Calculated properties

LDA gives Fe6CoSi (P4/mmm) a density of states within about 0.4 eV of the Fermi energy of 0.944 states/eV per atom, a spin polarisation in the vicinity of the Fermi level of -14.32 % and a largest single-site spin moment (m_max) of 2.321 μ_B. HSE06 predicts that Co replacing Si (site 5 of 5) in monoclinic Sn6Si5C (Cm, monoclinic) (1 in 15) has a density of states within about 0.4 eV of the Fermi energy of 0.074 states/eV per atom. HISS+SOC gives the neutral S vacancy (site 4 of 5) in a sheet of NbW2S5Te (27-atom cell) a density of states within about 0.4 eV of the Fermi energy of 0.153 states/eV per atom. r²SCAN gives Sc2Rh4ZnSn (R-3m) a density of states within about 0.4 eV of the Fermi energy of 0.290 states/eV per atom.